DFT results

r2SCAN predicts that Ti5Sn4 [P6_3/mcm] has a per-atom electron population of the occupied Ti(3d) states of 3.0, a titanium 3d band centre (filled states only, Fermi level at zero) of -1.43 eV, a per-atom electron population of the occupied Sn(5s) states of 1.4, a tin 5s band centre (filled states only, Fermi level at zero) of -7.89 eV, a per-atom electron population of the occupied Sn(5p) states of 3.0 and a tin 5p band centre (filled states only, Fermi level at zero) of -3.02 eV.
r2SCAN gives BaZn2(PO4)2 [P2_1/c] a per-atom electron population of the occupied O(2p) states of 5.2 and an O 2p-band center vs. VBM (occupied states) of -2.68 eV.